{"compound": "short-circuited TiN(111)/Al₀.₆₇Sc₀.₃₃N(0001)/TiN(111) capacitor with a wurtzite film and Ti-terminated electrodes", "system": "8 cation planes thick, ordered alloy with zigzag chains of the rarer cation, at -1% biaxial strain, rock-salt TiN strained to fit the film, abrupt single-domain model", "method": "TASK on r2SCAN+rVV10 geometries", "remark": "the same calculation in HSE06 missed its lab check; the electrode is strained by up to 6.5%", "electron barrier (interface that the polarization points away from) [eV]": 1.10, "electron barrier (interface that the polarization points toward) [eV]": 2.29, "hole barrier (interface that the polarization points away from) [eV]": 3.08, "hole barrier (interface that the polarization points toward) [eV]": 1.89}
{"compound": "zero-bias MIM junction of FE Hf₀.₅Zr₀.₅O₂(111) (Pca2_1) with Ru(0001) on both sides", "system": "6 cation planes thick, ordered alloy, hcp Ru strained to fit the film, abrupt single-domain model, polarization counted from cubic fluorite, with 1/4 O removed for each outermost cation at its top interface, polarized away from the top interface", "method": "PBEsol on r2SCAN+rVV10 geometries", "remark": "the same calculation in HSE06 missed its lab check", "electron barrier (interface that the polarization points away from) [eV]": 1.41, "electron barrier (interface that the polarization points toward) [eV]": 1.75, "hole barrier (interface that the polarization points away from) [eV]": 2.60, "hole barrier (interface that the polarization points toward) [eV]": 2.26}
{"compound": "(001)-oriented polar orthorhombic Hf₀.₅Zr₀.₅O₂ (space group Pca2_1) between short-circuited titanium-terminated TiB₂(0001) electrodes", "system": "8 cation planes thick, ordered alloy, AlB2-type TiB2 strained to fit the film, abrupt single-domain model, polarization counted from cubic fluorite", "method": "r2SCAN+rVV10", "remark": "the same calculation in HSE06 missed its lab check; a band edge is near the Fermi level in r2SCAN+rVV10, so carriers may spill into the film", "electron barrier (interface that the polarization points away from) [eV]": 0.79, "electron barrier (interface that the polarization points toward) [eV]": 0.20, "hole barrier (interface that the polarization points away from) [eV]": 3.79, "hole barrier (interface that the polarization points toward) [eV]": 4.39}
{"compound": "(001)-oriented polar orthorhombic Hf₀.₅Zr₀.₅O₂ (space group Pca2_1) between short-circuited titanium-terminated TiN(111) electrodes", "system": "8 cation planes thick, ordered alloy, rock-salt TiN strained to fit the film, abrupt single-domain model, polarization counted from cubic fluorite", "method": "PBEsol with a finer k-mesh on r2SCAN+rVV10 geometries", "remark": "the same calculation in HSE06 missed its lab check; the film became distorted at an interface", "electron barrier (interface that the polarization points away from) [eV]": 0.70, "electron barrier (interface that the polarization points toward) [eV]": 0.44, "hole barrier (interface that the polarization points away from) [eV]": 3.31, "hole barrier (interface that the polarization points toward) [eV]": 3.57}
{"compound": "zero-bias MIM junction of FE Hf₀.₅Zr₀.₅O₂(001) (Pca2_1) with Al(111) on both sides", "system": "8 cation planes thick, ordered alloy, fcc Al strained to fit the film, abrupt single-domain model, polarization counted from cubic fluorite", "method": "PBEsol in Quantum ESPRESSO on r2SCAN+rVV10 geometries", "remark": "the same calculation in HSE06 missed its lab check; the electrode is strained by up to 6.9%", "electron barrier (interface that the polarization points away from) [eV]": 1.26, "electron barrier (interface that the polarization points toward) [eV]": 1.27, "hole barrier (interface that the polarization points away from) [eV]": 2.77, "hole barrier (interface that the polarization points toward) [eV]": 2.76}
{"compound": "short-circuited SrRuO₃/PbTiO₃/SrRuO₃ (001) capacitor with a tetragonal P4mm film and SrO-terminated electrodes", "system": "17 cation planes thick, ending in TiO2, cubic perovskite SrRuO3 strained to fit the film, abrupt single-domain model, with Zr in place of all the outermost cations at its top interface, polarized toward the top interface", "method": "RPBE on r2SCAN+rVV10 geometries", "remark": "the same calculation in HSE06 missed its lab check; sensitive to spin; a band edge is near the Fermi level in r2SCAN+rVV10, so carriers may spill into the film", "electron barrier (interface that the polarization points away from) [eV]": 1.47, "electron barrier (interface that the polarization points toward) [eV]": 0.07, "hole barrier (interface that the polarization points away from) [eV]": 0.24, "hole barrier (interface that the polarization points toward) [eV]": 1.64}
{"compound": "short-circuited Al(001)/KNbO₃(001)/Al(001) capacitor with a tetragonal P4mm film", "system": "16 cation planes thick, ending in NbO2 below and KO above, fcc Al strained to fit the film, abrupt single-domain model, polarized away from the top interface", "method": "PBEsol on r2SCAN+rVV10 geometries", "remark": "the same calculation in HSE06 missed its lab check; an electrode reconstructed; sensitive to the k-mesh; carriers spilled into the film in r2SCAN+rVV10, so barriers and fields reflect a pinned band edge, not the interface", "electron barrier (interface that the polarization points away from) [eV]": -0.11, "electron barrier (interface that the polarization points toward) [eV]": -0.45, "hole barrier (interface that the polarization points away from) [eV]": 1.66, "hole barrier (interface that the polarization points toward) [eV]": 2.00}
{"compound": "short-circuited NiSi₂(111)/AlN(0001)/NiSi₂(111) capacitor with a wurtzite film and Si-terminated electrodes", "system": "8 cation planes thick, fluorite-type NiSi2 strained to fit the film, abrupt single-domain model", "method": "RPBE on r2SCAN+rVV10 geometries", "remark": "the same calculation in HSE06 missed its lab check; the electrode is strained by up to 5.8%; an electrode reconstructed", "electron barrier (interface that the polarization points away from) [eV]": 1.52, "electron barrier (interface that the polarization points toward) [eV]": 2.46, "hole barrier (interface that the polarization points away from) [eV]": 2.85, "hole barrier (interface that the polarization points toward) [eV]": 1.91}
{"compound": "short-circuited ZrN(111)/GaN(0001)/ZrN(111) capacitor with a wurtzite film and N-terminated electrodes", "system": "8 cation planes thick, rock-salt ZrN strained to fit the film, abrupt single-domain model", "method": "RPBE on r2SCAN+rVV10 geometries", "remark": "the same calculation in HSE06 missed its lab check; carriers spilled into the film in r2SCAN+rVV10, so barriers and fields reflect a pinned band edge, not the interface; in GaN, electron barriers came out too high and hole barriers too low", "electron barrier (interface that the polarization points away from) [eV]": -0.55, "electron barrier (interface that the polarization points toward) [eV]": 0.56, "hole barrier (interface that the polarization points away from) [eV]": 2.56, "hole barrier (interface that the polarization points toward) [eV]": 1.45}
{"compound": "a shorted capacitor of wurtzite GaN (0001) between Zr(0001) electrodes", "system": "8 cation planes thick, hcp Zr strained to fit the film, single domain", "method": "PBEsol with a finer k-mesh on r2SCAN+rVV10 geometries", "remark": "the same calculation in HSE06 missed its lab check; an electrode reconstructed; an interface reacted; in GaN, electron barriers came out too high and hole barriers too low", "electron barrier (interface that the polarization points away from) [eV]": 0.34, "electron barrier (interface that the polarization points toward) [eV]": 1.48, "hole barrier (interface that the polarization points away from) [eV]": 1.54, "hole barrier (interface that the polarization points toward) [eV]": 0.40}
{"compound": "zero-bias MIM junction of FE Hf₀.₅Zr₀.₅O₂(001) (Pca2_1) with Mo(110) on both sides", "system": "8 cation planes thick, ordered alloy, bcc Mo strained to fit the film, abrupt single-domain model, polarization counted from cubic fluorite, with Al in place of all the outermost cations and 1/2 O removed for each outermost cation at its top interface, polarized away from the top interface", "method": "HSE06 band edges on the r2SCAN+rVV10 line-up", "remark": "this method missed its lab check", "electron barrier (interface that the polarization points away from) [eV]": 3.11, "electron barrier (interface that the polarization points toward) [eV]": 1.90, "hole barrier (interface that the polarization points away from) [eV]": 2.65, "hole barrier (interface that the polarization points toward) [eV]": 3.87}
{"compound": "a shorted capacitor of wurtzite AlN (0001) between N-ended NbN(111) electrodes", "system": "8 cation planes thick, rock-salt NbN strained to fit the film, abrupt single-domain model", "method": "PBEsol in Quantum ESPRESSO on r2SCAN+rVV10 geometries", "remark": "the same calculation in HSE06 missed its lab check; an electrode reconstructed", "electron barrier (interface that the polarization points away from) [eV]": 3.63, "electron barrier (interface that the polarization points toward) [eV]": 2.79, "hole barrier (interface that the polarization points away from) [eV]": 0.54, "hole barrier (interface that the polarization points toward) [eV]": 1.38}
{"compound": "short-circuited TiN(111)/GaN(0001)/TiN(111) capacitor with a wurtzite film and Ti-terminated electrodes", "system": "8 cation planes thick, rock-salt TiN strained to fit the film, abrupt single-domain model", "method": "self-consistent HSE06 on r2SCAN+rVV10 geometries", "remark": "the same calculation in HSE06 missed its lab check; the electrode is strained by up to 6.6%; carriers spilled into the film in r2SCAN+rVV10, so barriers and fields reflect a pinned band edge, not the interface; in GaN, electron barriers came out too high and hole barriers too low; a hybrid is unreliable in the metal", "electron barrier (interface that the polarization points away from) [eV]": 0.15, "electron barrier (interface that the polarization points toward) [eV]": 1.11, "hole barrier (interface that the polarization points away from) [eV]": 3.09, "hole barrier (interface that the polarization points toward) [eV]": 2.14}
{"compound": "(0001)-oriented wurtzite-type Al₀.₇₅Sc₀.₂₅N between Ti-terminated TiB₂(0001) electrodes at zero bias", "system": "8 cation planes thick, ordered alloy with zigzag chains of the rarer cation, AlB2-type TiB2 strained to fit the film, abrupt single-domain model", "method": "r2SCAN+rVV10", "remark": "the same calculation in HSE06 missed its lab check; the electrode is strained by up to 6.8%", "electron barrier (interface that the polarization points away from) [eV]": 1.18, "electron barrier (interface that the polarization points toward) [eV]": 1.65, "hole barrier (interface that the polarization points away from) [eV]": 3.01, "hole barrier (interface that the polarization points toward) [eV]": 2.54}
{"compound": "ferroelectric orthorhombic (Pca2_1) Hf₀.₅Zr₀.₅O₂(111) sandwiched between short-circuited N-terminated VN(111) electrodes", "system": "6 cation planes thick, ordered alloy, rock-salt VN strained to fit the film, abrupt single-domain model, polarization counted from cubic fluorite", "method": "RPBE on r2SCAN+rVV10 geometries", "remark": "the same calculation in HSE06 missed its lab check; the electrode is strained by up to 6.9%; an electrode reconstructed", "electron barrier (interface that the polarization points away from) [eV]": 1.45, "electron barrier (interface that the polarization points toward) [eV]": 1.34, "hole barrier (interface that the polarization points away from) [eV]": 2.67, "hole barrier (interface that the polarization points toward) [eV]": 2.79}
{"compound": "a shorted capacitor of polar (Pca21) ZrO2 (111) between Mo(111) electrodes", "system": "6 cation planes thick, bcc Mo strained to fit the film, abrupt single-domain model, polarization counted from cubic fluorite", "method": "PBEsol on r2SCAN+rVV10 geometries", "remark": "the same calculation in HSE06 missed its lab check; the electrode is strained by up to 6.8%", "electron barrier (interface that the polarization points away from) [eV]": 0.62, "electron barrier (interface that the polarization points toward) [eV]": 0.90, "hole barrier (interface that the polarization points away from) [eV]": 3.22, "hole barrier (interface that the polarization points toward) [eV]": 2.94}
{"compound": "short-circuited V(001)/PbTiO₃(001)/V(001) capacitor with a tetragonal P4mm film", "system": "17 cation planes thick, ending in TiO2, bcc V strained to fit the film, abrupt single-domain model", "method": "RPBE on r2SCAN+rVV10 geometries", "remark": "the same calculation in HSE06 missed its lab check; the electrode is strained by up to 7.9%; sensitive to the k-mesh; carriers spilled into the film in r2SCAN+rVV10, so barriers and fields reflect a pinned band edge, not the interface", "electron barrier (interface that the polarization points away from) [eV]": -0.01, "electron barrier (interface that the polarization points toward) [eV]": -0.31, "hole barrier (interface that the polarization points away from) [eV]": 1.74, "hole barrier (interface that the polarization points toward) [eV]": 2.04}
{"compound": "zero-bias MIM junction of FE Hf₀.₅Zr₀.₅O₂(001) (Pca2_1) with W(110) on both sides", "system": "8 cation planes thick, ordered alloy, bcc W strained to fit the film, abrupt single-domain model, polarization counted from cubic fluorite, with 1/2 O added and 1/2 H added for each outermost cation at its top interface, polarized toward the top interface", "method": "PBEsol on r2SCAN+rVV10 geometries", "remark": "the same calculation in HSE06 missed its lab check", "electron barrier (interface that the polarization points away from) [eV]": 1.31, "electron barrier (interface that the polarization points toward) [eV]": 1.40, "hole barrier (interface that the polarization points away from) [eV]": 2.74, "hole barrier (interface that the polarization points toward) [eV]": 2.65}
{"compound": "(001) slab of Hf₀.₅Zr₀.₅O₂ in the polar orthorhombic Pca2_1 phase between the SrO faces of shorted SrVO₃(001) electrodes", "system": "8 cation planes thick, ordered alloy, cubic perovskite SrVO3 strained to fit the film, abrupt single-domain model, polarization counted from cubic fluorite", "method": "RPBE on r2SCAN+rVV10 geometries", "remark": "the same calculation in HSE06 missed its lab check; the electrode is strained by up to 6.8%; sensitive to spin", "electron barrier (interface that the polarization points away from) [eV]": 1.51, "electron barrier (interface that the polarization points toward) [eV]": 1.87, "hole barrier (interface that the polarization points away from) [eV]": 2.65, "hole barrier (interface that the polarization points toward) [eV]": 2.29}
{"compound": "short-circuited Pt(001)/PbTiO₃(001)/Pt(001) capacitor with a tetragonal P4mm film", "system": "17 cation planes thick, ending in PbO, fcc Pt strained to fit the film, abrupt single-domain model, with Ca in place of all the outermost cations at its top interface, polarized away from the top interface", "method": "HSE06 band edges on the r2SCAN+rVV10 line-up", "remark": "this method missed its lab check", "electron barrier (interface that the polarization points away from) [eV]": 2.06, "electron barrier (interface that the polarization points toward) [eV]": 1.48, "hole barrier (interface that the polarization points away from) [eV]": 0.85, "hole barrier (interface that the polarization points toward) [eV]": 1.42}
{"compound": "wurtzite AlN(0001) capacitor with short-circuited Pt(111) electrodes", "system": "10 cation planes thick, fcc Pt strained to fit the film, abrupt single-domain model", "method": "TASK on r2SCAN+rVV10 geometries", "remark": "the same calculation in HSE06 missed its lab check; an electrode reconstructed", "electron barrier (interface that the polarization points away from) [eV]": 4.37, "electron barrier (interface that the polarization points toward) [eV]": 4.43, "hole barrier (interface that the polarization points away from) [eV]": 1.64, "hole barrier (interface that the polarization points toward) [eV]": 1.59}
{"compound": "a shorted capacitor of monoclinic (P21/c) HfO2 (001) between Mo(110) electrodes", "system": "8 cation planes thick, clamped to the polar phase's lattice, twofold axis a along the polar phase's long axis, bcc Mo strained to fit the film, abrupt single-domain model", "method": "PBEsol with a finer k-mesh on r2SCAN+rVV10 geometries", "remark": "the same calculation in HSE06 missed its lab check", "electron barrier (mean of both interfaces) [eV]": 1.09, "hole barrier (mean of both interfaces) [eV]": 2.95}
{"compound": "MFM capacitor of tetragonal (P4mm) KNbO₃ (001) with its Ni-terminated NiAl(001) top and bottom electrodes shorted", "system": "17 cation planes thick, ending in KO, CsCl-type NiAl strained to fit the film, abrupt single-domain model", "method": "LDA on r2SCAN+rVV10 geometries", "remark": "the same calculation in HSE06 missed its lab check; a band edge is near the Fermi level in r2SCAN+rVV10, so carriers may spill into the film", "electron barrier (interface that the polarization points away from) [eV]": 0.68, "electron barrier (interface that the polarization points toward) [eV]": -0.06, "hole barrier (interface that the polarization points away from) [eV]": 0.84, "hole barrier (interface that the polarization points toward) [eV]": 1.57}
{"compound": "a shorted capacitor of polar (Pca21) ZrO2 (001) between B-ended ZrB2(0001) electrodes", "system": "8 cation planes thick, AlB2-type ZrB2 strained to fit the film, abrupt single-domain model, polarization counted from cubic fluorite", "method": "RPBE on r2SCAN+rVV10 geometries", "remark": "the same calculation in HSE06 missed its lab check", "electron barrier (interface that the polarization points away from) [eV]": 1.51, "electron barrier (interface that the polarization points toward) [eV]": 1.65, "hole barrier (interface that the polarization points away from) [eV]": 2.48, "hole barrier (interface that the polarization points toward) [eV]": 2.35}
{"compound": "MFM capacitor of tetragonal (P4mm) PbTiO₃ (001) with its Co-terminated CoAl(001) top and bottom electrodes shorted", "system": "17 cation planes thick, ending in PbO, CsCl-type CoAl strained to fit the film, abrupt single-domain model", "method": "PBEsol on r2SCAN+rVV10 geometries", "remark": "the same calculation in HSE06 missed its lab check; sensitive to spin; carriers spilled into the film in r2SCAN+rVV10, so barriers and fields reflect a pinned band edge, not the interface", "electron barrier (interface that the polarization points away from) [eV]": 0.55, "electron barrier (interface that the polarization points toward) [eV]": -0.18, "hole barrier (interface that the polarization points away from) [eV]": 1.12, "hole barrier (interface that the polarization points toward) [eV]": 1.86}
{"compound": "ferroelectric orthorhombic (Pca2_1) HfO₂(001) sandwiched between short-circuited Si-terminated NiSi₂(001) electrodes", "system": "8 cation planes thick, fluorite-type NiSi2 strained to fit the film, abrupt single-domain model, polarization counted from cubic fluorite", "method": "RPBE on r2SCAN+rVV10 geometries", "remark": "the same calculation in HSE06 missed its lab check; the electrode is strained by up to 6.7%; an electrode reconstructed", "electron barrier (interface that the polarization points away from) [eV]": 1.68, "electron barrier (interface that the polarization points toward) [eV]": 1.47, "hole barrier (interface that the polarization points away from) [eV]": 2.85, "hole barrier (interface that the polarization points toward) [eV]": 3.06}
{"compound": "metal-ferroelectric-metal stack of (111)-oriented Pca2_1 Hf₀.₅Zr₀.₅O₂ and Rh(111) electrodes at zero bias", "system": "8 cation planes thick, ordered alloy, fcc Rh strained to fit the film, abrupt single-domain model, polarization counted from cubic fluorite", "method": "r2SCAN+rVV10", "remark": "the same calculation in HSE06 missed its lab check", "electron barrier (interface that the polarization points away from) [eV]": 2.07, "electron barrier (interface that the polarization points toward) [eV]": 2.18, "hole barrier (interface that the polarization points away from) [eV]": 2.53, "hole barrier (interface that the polarization points toward) [eV]": 2.41}
{"compound": "short-circuited Ag(001)/BaTiO₃(001)/Ag(001) capacitor with a tetragonal P4mm film", "system": "17 cation planes thick, ending in TiO2, fcc Ag strained to fit the film, abrupt single-domain model", "method": "RPBE on r2SCAN+rVV10 geometries", "remark": "the same calculation in HSE06 missed its lab check; sensitive to the k-mesh; sensitive to spin; carriers spilled into the film in r2SCAN+rVV10, so barriers and fields reflect a pinned band edge, not the interface", "electron barrier (interface that the polarization points away from) [eV]": -0.20, "electron barrier (interface that the polarization points toward) [eV]": -0.26, "hole barrier (interface that the polarization points away from) [eV]": 2.07, "hole barrier (interface that the polarization points toward) [eV]": 2.14}
{"compound": "short-circuited NbN(111)/Zn₀.₆₇Mg₀.₃₃O(0001)/NbN(111) capacitor with a wurtzite film and N-terminated electrodes", "system": "8 cation planes thick, ordered alloy with zigzag chains of the rarer cation, rock-salt NbN strained to fit the film, abrupt single-domain model", "method": "PBEsol on r2SCAN+rVV10 geometries", "remark": "the same calculation in HSE06 missed its lab check; an electrode reconstructed; a band edge is near the Fermi level in r2SCAN+rVV10, so carriers may spill into the film", "electron barrier (interface that the polarization points away from) [eV]": -0.18, "electron barrier (interface that the polarization points toward) [eV]": -0.01, "hole barrier (interface that the polarization points away from) [eV]": 1.80, "hole barrier (interface that the polarization points toward) [eV]": 1.64}
{"compound": "short-circuited LaNiO₃/BaTiO₃/LaNiO₃ (001) capacitor with a tetragonal P4mm film and LaO-terminated electrodes", "system": "17 cation planes thick, ending in TiO2, cubic perovskite LaNiO3 strained to fit the film, abrupt single-domain model", "method": "PBEsol with a finer k-mesh on r2SCAN+rVV10 geometries", "remark": "the same calculation in HSE06 missed its lab check; carriers spilled into the film in r2SCAN+rVV10, so barriers and fields reflect a pinned band edge, not the interface", "electron barrier (interface that the polarization points away from) [eV]": 0.40, "electron barrier (interface that the polarization points toward) [eV]": -0.28, "hole barrier (interface that the polarization points away from) [eV]": 1.40, "hole barrier (interface that the polarization points toward) [eV]": 2.08}
{"compound": "a shorted capacitor of wurtzite Al0.67Sc0.33N (0001) between Pd(111) electrodes", "system": "8 cation planes thick, ordered alloy with zigzag chains of the rarer cation, fcc Pd strained to fit the film, abrupt single-domain model", "method": "PBEsol with a finer k-mesh on r2SCAN+rVV10 geometries", "remark": "the same calculation in HSE06 missed its lab check", "electron barrier (interface that the polarization points away from) [eV]": 1.71, "electron barrier (interface that the polarization points toward) [eV]": 1.46, "hole barrier (interface that the polarization points away from) [eV]": 1.03, "hole barrier (interface that the polarization points toward) [eV]": 1.28}
{"compound": "wurtzite Al₀.₆₇Sc₀.₃₃N(0001) capacitor with short-circuited Al(111) electrodes", "system": "8 cation planes thick, ordered alloy with zigzag chains of the rarer cation, fcc Al strained to fit the film, abrupt single-domain model, with 1/3 N added for each outermost cation at its top interface, polarized away from the top interface", "method": "r2SCAN+rVV10", "remark": "the same calculation in HSE06 missed its lab check; an electrode reconstructed", "electron barrier (interface that the polarization points away from) [eV]": 0.84, "electron barrier (interface that the polarization points toward) [eV]": 1.14, "hole barrier (interface that the polarization points away from) [eV]": 2.52, "hole barrier (interface that the polarization points toward) [eV]": 2.22}